{"compound": "Al2CaLi2MgN4(100)", "space_group": "P-1", "method": "r²SCAN", "surface energy σ [J/m2]": 1.37}
{"compound": "HoLi2Te4Y(001)", "space_group": "P2/m", "method": "r²SCAN", "surface energy σ [J/m2]": 0.38}
{"compound": "Cu2GeSe2Te(112)", "space_group": "Imm2", "method": "r²SCAN", "surface energy σ [J/m2]": 0.40}
{"compound": "Au5Bi2Sb4(134)", "space_group": "C2/c", "method": "r2SCAN+D4", "surface energy σ [J/m2]": 0.59}
{"compound": "PdRe3Ti4(112)", "space_group": "P4/mmm", "method": "r²SCAN", "surface energy σ [J/m2]": 2.76}
{"compound": "ordered Hg0.75Zn0.25Se(102)", "space_group": "I-42m", "method": "r2SCAN+rVV10", "surface energy σ [J/m2]": 0.36}
{"compound": "tricalcium orthophosphate (Ca3(PO4)2)", "space_group": "P-1", "system": "(001) surface", "method": "r²SCAN", "surface energy σ [J/m2]": 0.64}
{"compound": "TlNb3O6", "space_group": "R-3", "system": "(0001) surface", "method": "r2SCAN+rVV10", "remark": "may be polar", "surface energy σ [J/m2]": 0.41}
{"compound": "InNaSe2(10-17)", "space_group": "R-3m", "method": "r²SCAN", "surface energy σ [J/m2]": 0.35}
{"compound": "Bi12Se19(0001)", "space_group": "R-3m", "method": "r2SCAN+rVV10", "surface energy σ [J/m2]": 0.15}
{"compound": "AsS2", "space_group": "P21", "system": "(21-2) surface", "method": "r2SCAN+rVV10", "surface energy σ [J/m2]": 0.22}
{"compound": "Al2Ba2PdS12Si3(100)", "space_group": "I4/mcm", "method": "r²SCAN", "surface energy σ [J/m2]": 0.20}
{"compound": "As2CoFeHfTa(031)", "space_group": "Pmn2_1", "system": "spin polarisation off", "method": "r²SCAN", "remark": "may be polar", "surface energy σ [J/m2]": 2.20}
{"compound": "Hf2N4Si(100)", "space_group": "Fd-3m", "method": "r²SCAN", "surface energy σ [J/m2]": 1.51}
{"compound": "Y2MgSe4", "space_group": "Fd-3m", "system": "(111) surface", "method": "r²SCAN", "surface energy σ [J/m2]": 0.70}
{"compound": "MgPdTe(100)", "space_group": "F-43m", "method": "r²SCAN", "surface energy σ [J/m2]": 0.67}
{"compound": "TiW2MnFe5Al3", "space_group": "I-4m2", "system": "(106) surface, no spin", "method": "r²SCAN", "remark": "may be polar", "surface energy σ [J/m2]": 3.70}
{"compound": "MnCoB2", "space_group": "P-1", "system": "(010) surface", "method": "r²SCAN", "surface energy σ [J/m2]": 2.13}
{"compound": "NiP4Si3(211)", "space_group": "I-42m", "system": "spin polarisation off", "method": "r²SCAN", "remark": "may be polar", "surface energy σ [J/m2]": 1.04}
{"compound": "Al19As18P3S20Zn20(110)", "space_group": "Cm", "method": "r²SCAN", "remark": "may be polar", "surface energy σ [J/m2]": 0.87}
{"compound": "Cu3Li(0001)", "space_group": "P6_3/mmc", "method": "GGA-PBEsol", "surface energy σ [J/m2]": 1.30}
{"compound": "BiLuNiPt2Sn2Zr2(301)", "space_group": "C222_1", "system": "spin polarisation off", "method": "r²SCAN", "surface energy σ [J/m2]": 1.67}
{"compound": "Ba3HfO5(001)", "space_group": "I-42m", "method": "r²SCAN", "surface energy σ [J/m2]": 0.39}
{"compound": "K2PbSnI2Cl4", "space_group": "P21/c", "system": "(101) surface", "method": "r2SCAN+rVV10", "surface energy σ [J/m2]": 0.23}